{"compound": "GaN(0001), with H on three in four of the top Ga atoms", "system": "recoil ejection of GaH from the surface, whole GaH group kicked along the outward surface normal, 3 Ga–N bonds to the surface, group's Ga atom 1.55 Å below the topmost atom, 1.05 nm² cell, 0 K", "method": "r²SCAN molecular dynamics", "remark": "not checked against measurements", "recoil ejection threshold [eV]": 9.66, "ratio of threshold recoil energy to frozen-atom removal energy": 1.26}
{"compound": "H-terminated Si(110) (initially one H per surface Si) with 7.2 H atoms per nm² replaced by F", "system": "recoil ejection of SiF from the surface, COM kick to SiF along the outward normal, 3 Si-Si bonds to slab, group's Si at depth 1.33 Å from topmost atom, A_cell = 1.25 nm², T = 0 K", "method": "r²SCAN molecular dynamics", "remark": "this method missed its lab check on differences between elements' cohesive energies; a weaker kick sends it skimming sideways, and might free it in the end; the threshold for a recoil of one of its atoms alone could be quite different", "recoil ejection threshold [eV]": 8.64, "ratio of threshold recoil energy to frozen-atom removal energy": 1.34}
{"compound": "OH-terminated a-Al2O3, reconstructed, with 5.4 Cl/nm² substituted for OH", "system": "recoil ejection of AlCl from the surface, kick along the outward normal to the group fragment of 1 Al and 1 Cl as a whole with ligands that it shared with its neighbours, which has 3 Al-O and 1 Cl-Al bonds to the surface and whose Al lies 3.80 Å below the highest atom, 1.11 nm² cell at 0 K", "method": "r²SCAN molecular dynamics", "remark": "not checked against measurements; a weaker kick already tears the group apart; a learned potential made the glass; the threshold for a recoil of one of its atoms alone could be quite different", "recoil ejection threshold [eV]": 28.1, "ratio of threshold recoil energy to frozen-atom removal energy": 2.29}
{"compound": "m-HfO2(001), bare and reconstructed, then with O replaced by 2 Cl at 5.7 per nm²", "system": "recoil ejection of HfCl4 from the surface, HfCl4 kicked as a unit along the outward surface normal, shared ligands included, bound by 2 Hf-O and 3 Cl-Hf bonds, Hf 2.26 Å below the topmost atom, 1.06 nm² supercell, T = 0 K", "method": "r²SCAN molecular dynamics", "remark": "not checked against measurements; may be off, as the trajectory didn't conserve energy well; the threshold for a recoil of one of its atoms alone could be quite different", "recoil ejection threshold [eV]": 6.54, "ratio of threshold recoil energy to frozen-atom removal energy": 0.76}
{"compound": "S-modified Mo(110) (10.7 S nm⁻² added to the bare surface)", "system": "recoil ejection of S from the surface, outermost S atom with 3 S-Mo bonds to the surface, recoil along the outward surface normal, 0.84 nm² cell, 0 K", "method": "r²SCAN molecular dynamics", "remark": "this method missed its lab check on differences between elements' cohesive energies", "recoil ejection threshold [eV]": 5.41, "ratio of threshold recoil energy to frozen-atom removal energy": 1.04}
{"compound": "clean MgO(100) after replacing O with 2 Cl at 5.7 nm⁻²", "system": "recoil ejection of Mg from the surface, momentum imparted along the outward normal to Mg lying 1.42 Å below the uppermost atom and held to the surface by 6 Mg-Cl bonds, 1.41 nm² surface cell at 0 K", "method": "r²SCAN molecular dynamics", "remark": "not checked against measurements; it probably has to squeeze past another atom", "recoil ejection threshold [eV]": 11.2, "ratio of threshold recoil energy to frozen-atom removal energy": 1.17}
{"compound": "bare TiN(111), ending in Ti", "system": "recoil ejection of Ti from the surface, outermost Ti atom with 3 Ti-N bonds to the surface, recoil along the outward surface normal, 0.93 nm² cell, 0 K", "method": "r²SCAN molecular dynamics", "remark": "not checked against measurements; r2SCAN probably overstates the slab's magnetism; the free atom's calculated spin isn't the real one's", "recoil ejection threshold [eV]": 7.01, "ratio of threshold recoil energy to frozen-atom removal energy": 1.04}
{"compound": "Si0.5Ge0.5(100)-(2×1), with one H on each dimer atom, then modified (added O: 6.5 per nm²)", "system": "recoil ejection of SiO from the surface, kick along the outward normal to the group SiO as a whole with ligands that it shared with its neighbours, which has 2 Si-Si, 1 Si-Ge and 1 O-Si bonds to the surface and whose Si lies 3.56 Å below the highest atom, 1.22 nm² cell at 0 K", "method": "r²SCAN molecular dynamics", "remark": "not checked against measurements; it probably has to squeeze past another atom; the threshold for a recoil of one of its atoms alone could be quite different", "recoil ejection threshold [eV]": 10.7, "ratio of threshold recoil energy to frozen-atom removal energy": 1.37}
{"compound": "amorphous InGaZnO4 (bare surface)", "system": "recoil ejection of O from the surface, momentum imparted along the outward normal to O lying 0.38 Å below the uppermost atom and held to the surface by 2 O-Ga bonds, 1.16 nm² surface cell at 0 K", "method": "r²SCAN molecular dynamics", "remark": "not checked against measurements; a learned potential made the glass", "recoil ejection threshold [eV]": 7.05, "ratio of threshold recoil energy to frozen-atom removal energy": 1.13}
{"compound": "initially bare Ge(100), with buckled dimers (p(2×2)), then modified (added HBr: 0.8 per nm²)", "system": "recoil ejection of Br from the surface, kick along the outward normal to the Br atom, which has 1 Br-Ge bond to the surface and is outermost, 1.28 nm² cell at 0 K", "method": "r²SCAN molecular dynamics", "remark": "this method missed its lab check on differences between elements' cohesive energies", "recoil ejection threshold [eV]": 3.76, "ratio of threshold recoil energy to frozen-atom removal energy": 1.13}
{"compound": "reconstructed amorphous SiO2 with free OH after addition of HCl at 2.8 per nm²", "system": "recoil ejection of H2O from the surface, non-covalently held H2O, kicked as one body along the outward surface normal, O depth 0.83 Å from the topmost atom, 1.45 nm² cell, 0 K", "method": "r²SCAN molecular dynamics", "remark": "not checked against measurements; may be off, as the trajectory didn't conserve energy well; a learned potential made the glass; the threshold for a recoil of one of its atoms alone could be quite different", "recoil ejection threshold [eV]": 1.00, "ratio of threshold recoil energy to frozen-atom removal energy": 1.00}
{"compound": "clean Ru(10-10)", "system": "recoil ejection of Ru from the surface, kick at 50° to the outward normal, random open azimuth, to the outermost Ru (tied to the surface by 8 Ru-Ru bonds), 0.92 nm² in-plane cell, 0 K", "method": "r²SCAN molecular dynamics", "remark": "this method missed its lab check on differences between elements' cohesive energies; r2SCAN probably overstates the slab's magnetism; it probably has to squeeze past another atom; a weaker kick sends it skimming sideways, and might free it in the end", "recoil ejection threshold [eV]": 16.8, "ratio of threshold recoil energy to frozen-atom removal energy": 2.18}